{"formula": "Ti₂GaC", "sg": "R3m, no. 160", "case": "+2% uniaxial strain along [1-100]", "xc": "r2SCAN+SOC", "density of states N(E) averaged over approximately E_F ± 0.2 eV [states/eV per atom]": 0.296, "average Fermi velocity [10⁵ m/s]": 4.760}